Simulation summary

Q: What does r²SCAN + transition-state theory with r²SCAN vibrations give for V_Si on Si-terminated C11b WSi2(101) (ideal cut, lowest-energy termination) (remark: this method missed its lab check on pure metals' adatoms; this ideal face wouldn't be stable in equilibrium; may not be converged with the cell's size)?
A: The log10 surface mass diffusivity δD [cm³/s], stoichiometric crystal, [010] direction, 100 °C is -52.7, the log10 surface mass diffusivity δD [cm³/s], stoichiometric crystal, [010] direction, 300 °C is -37.3 and the log10 surface mass diffusivity δD [cm³/s], stoichiometric crystal, [010] direction, 400 °C is -33.1.